Calculated properties

Within r²SCAN, against HSE06's band edges, a Li dopant on a Mg site in corundum-type Nb$_{2}$Mg$_{4}$O$_{9}$ is found to have an acceptor level above the VBM of 1.31 eV and an ionization energy of the deepest defect level, measured from the nearer band edge of 1.31 eV.